DFT results

| compound | space group | system | functional | remark | electron affinity (EA) [eV] | measured |
|---|---|---|---|---|---|---|
| Lu2Si2O7 | P43212 | (001) surface, ending in half a plane of Lu2Si2O2 over O, O, O, O, O, Lu2Si2O2, O, O, O, O, O, Lu2Si2O2, O, O, O, O, O and Lu2Si2O2, from the bulk band edges | r2SCAN | - | 0.6 | - |
| ZnPdPt2O6 | Cmmm | (110) surface, ending in half a plane of ZnPt over 2 O, from the bulk band edges | r2SCAN | - | 4.2 | - |
| CuFeO3 | R-3 | (10-11)-oriented surface, outermost layer O, subsurface Cu, O and Fe, from the bulk band edges | r2SCAN+U | - | 5.8 | - |
| BF4In | Pnma | (001)-oriented surface, outermost layer F, subsurface F and In, from the bulk band edges | HSE06 | - | 2.1 | - |
| Ba4HfO12Ru3 | R-3m | (0001)-oriented surface, outermost layer Ru, subsurface Ba, from the bulk band edges | HSE06 | - | 3.2 | - |
| ordered Hg0.5Zn0.5Te | P-4m2 | (112)-oriented surface, outermost layer Te, subsurface HgZn, from the bulk band edges | r2SCAN+rVV10 | - | 4.6 | - |
| MnSn4Te5 | I4 | (110)-oriented surface, outermost layer Sn, subsurface Te, from the bulk band edges | HSE06 | - | 3.9 | - |
| Mg2O3Sr | Immm | (001)-oriented surface, outermost layer Mg, subsurface O, from the bulk band edges | r2SCAN | - | 0.5 | - |
| ordered AgGa0.5Al0.5Se2 | I-4 | (110)-oriented surface, outermost layer Se, subsurface AgGa, from the bulk band edges | HSE06 | - | 4.3 | - |
| BaO7SrTa2 | Immm | (011)-oriented surface, outermost layer a half layer of Sr, subsurface 2 O, from the bulk band edges | HSE06 | - | 3.0 | - |
| CdI2-type VCl2 | P-3m1 | (0001) surface, ending in Cl over V, from the bulk band edges | HSE06 | - | 2.2 | - |
| AlVO4 | C2/m | (010) surface, ending in AlVO4 over AlVO4, from the bulk band edges | r2SCAN | - | 4.9 | - |
| CdGa4Sb4Se | R3m | (01-120)-oriented surface, outermost layer Se, subsurface CdGa4Sb4, from the bulk band edges | HSE06 | - | 4.0 | - |
| GePdS2Se | C2/m | (001)-oriented surface, outermost layer S, subsurface Ge, from the bulk band edges | r2SCAN+rVV10 | - | 4.8 | - |
| ZrGeO4 | I41/amd | (110) surface, ending in 2 O over ZrGe, from the bulk band edges | HSE06 | - | 2.9 | - |
| O5RuSr2 | Pnma | (001)-oriented surface, outermost layer Sr, subsurface O, from the bulk band edges | r2SCAN | - | 3.2 | - |
| F9MoOSb | P21/c | (001)-oriented surface, outermost layer a half layer of F, subsurface a half layer of F and O, from the bulk band edges | HSE06 | - | 6.1 | - |
| AsCl2Pr3S5 | Cc | (010)-oriented surface, outermost layer a half layer of S, subsurface 2 Cl, As, 3 Pr, a half layer of S and 3 S, from the bulk band edges | HSE06 | 4f levels left out | 3.1 | - |
| Fe2O12Se3 | P21/c | (10-1)-oriented surface, outermost layer 3 O, subsurface O, Se and O, from the bulk band edges | HSE06 | - | 7.2 | - |
| Y2ScN3 | P-3m1 | (10-10) surface, ending in YN over ScN, from the bulk band edges | r2SCAN | - | 3.0 | - |
| Cu2HgS3SiTe | Cm | (11-1)-oriented surface, outermost layer a half layer of Hg, subsurface S, from the bulk band edges | HSE06 | - | 4.1 | - |
| high quartz (O2Si) | - | (11-22)-oriented surface, outermost layer O, subsurface Si, from the bulk band edges | HSE06 | - | 2.4 | O2Si (amorphous): electron affinity = 0.9 eV (298 K) |
| AgRbS3U | Cmcm | (001)-oriented surface, outermost layer RbAgS, subsurface S, from the bulk band edges | r2SCAN+rVV10 | - | 3.3 | - |
| BO2TeY | Cmc21 | (100)-oriented surface, outermost layer BO2TeY, subsurface BO2TeY, from the bulk band edges | HSE06 | - | 2.4 | - |
| CO3Tl2 | C2/m | (100)-oriented surface, outermost layer Tl, subsurface Tl and CO3, from the bulk band edges | HSE06 | - | 2.1 | - |
| La2TeF4 | R-3m | (0001) surface, ending in F over F and La, from the bulk band edges | HSE06 | - | 1.0 | - |
| GaLaOS2 | Pbcm | (010)-oriented surface, outermost layer S, subsurface La, from the bulk band edges | HSE06 | - | 3.4 | - |
| O4PRb3 | Pnma | (100)-oriented surface, outermost layer O, subsurface 2 Rb, from the bulk band edges | r2SCAN | - | 0.7 | - |
| Gd2S3-type O3Y2 | - | (100)-oriented surface, outermost layer O, subsurface 2 O, from the bulk band edges | r2SCAN | - | 3.1 | O3Y2 (Ia-3): electron affinity = 1.84 eV |
| ZnAlAsSe | R3m | (11-20) surface, ending in ZnAlAsSe over ZnAlAsSe, from the bulk band edges | HSE06 | - | 3.5 | - |
| Al3Cl12Dy | P3112 | (10-10)-oriented surface, outermost layer 2 Cl, subsurface 2 Al, 4 Cl, 2 Cl, Dy (out of DyCl2) and 4 Cl, from the bulk band edges | HSE06 | 4f levels left out | 3.8 | - |
| PdSe2 | C2/c | (110) surface, ending in half a plane of Pd over Se, from the bulk band edges | HSE06 | - | 4.9 | PdSe2 (Pbca): electron affinity = 4.35 eV (nanostructure, 10.5 nm thick nanosheet) |